DFT results

Formula	Symmetry	System	Theory	Remark	Electron affinity [eV]
B2NP	No. 160	(11-20) slab, d_slab = 8.7 Å	DFT (PBEsol)	-	4.7
LiGe2N3	No. 36	(110) slab, d_slab = 9.6 Å	HSE06+D3(BJ)	-	2.7
chalcopyrite MgSiAs2	I-42d	(110) surface, 4.2 Å film	HSEsol	-	4.1
In2GaPAs2	P3m1	(11-20) surface, 4.2 Å film	DFT (PBEsol)	-	3.7
GeZrO4	No. 65	(100) slab, d_slab = 9.9 Å	DFT (PBE)	-	7.0
Cd2SnO4	Pbam	(010) surface, 5.0 Å film	DFT (PBEsol)	-	4.8
GeSb2S2Te2	-	neutral S_Te (next to 3 Sb) in a sheet, 28-atom host supercell	PBE+D3(BJ)	doubtful	5.0
MgIn2Se4	No. 166	ultrathin sheet, 1-layer-thick film	r2SCAN meta-GGA	-	4.3